Calculated properties

Compound  Space group  System  Theory  Result
Li3P2O2N3  P21  -  hybrid DFT (HSE06)  calculated least direct gap 7.39 eV
Al2CrSe4  P42/mnm  -  hybrid DFT (HSE06)  calculated least direct gap 3.00 eV
Na2O2  Immm  -  hybrid DFT (HSE06)  calculated least direct gap 4.25 eV
CePoO4  P4/mmm  -  hybrid DFT (HSE06)  calculated least direct gap 2.46 eV
LiAgIn2Te4  I-4  -  hybrid DFT (HSE06)  calculated least direct gap 1.64 eV
filled skutterudite ThRu4P12  -  -  hybrid DFT (HSE06)  calculated least direct gap 0.80 eV
CaBi2F8  I4/mmm  -  hybrid DFT (HSE06)  calculated least direct gap 5.37 eV
elpasolite Cs2NaScF6  Fm-3m  spin-unpolarized  DFT (r2SCAN)  calculated least direct gap 7.68 eV
full-Heusler Sr2AuBi  -  -  hybrid DFT (HSE06)  calculated least direct gap 0.65 eV
Rb2Pt3S4  Fmmm  -  hybrid DFT (HSE06)  calculated least direct gap 2.55 eV
BaSrScNbO6  I-4  -  hybrid DFT (HSE06)  calculated least direct gap 4.44 eV; density 5.66 g/cm³; energy above competing phases 12 meV/atom
CaFe2F6  P-31m  -  DFT (r2SCAN)  calculated least direct gap 1.00 eV
Rb2WO4  C2/m  -  HSEsol  calculated least direct gap 6.29 eV; calculated band gap with spin-orbit coupling 6.14 eV; density 4.97 g/cm³; energy above competing phases -106 meV/atom
Au2WSe4  I-42m  -  hybrid DFT (HSE06)  calculated least direct gap 1.55 eV
MgPdF6  R-3  -  DFT (PBE)  calculated least direct gap 1.81 eV
TlMoBr2Cl4  C2  -  r2SCAN+U+rVV10  calculated least direct gap 1.96 eV